First-principles data

* LaIrGa₃ in I4mm: SOGGA energy of formation -0.67 eV per atom
* ZrNb₃C₂N₂ in P3m1, same cell size and shape as TaNb₃C₂N₂: r²SCAN mean distance to the nearest neighbour 2.218 Å, mean distance from the Zr site to its 6 nearest neighbours 2.300 Å
* RbInS2 in I-4m2, on the lattice of KInS2: r²SCAN mean distance to the nearest neighbour 2.692 Å, mean distance from the Rb site to its 8 nearest neighbours 3.365 Å
* YTl₂BiSe₄ in P2/m: r²SCAN static permittivity 47.4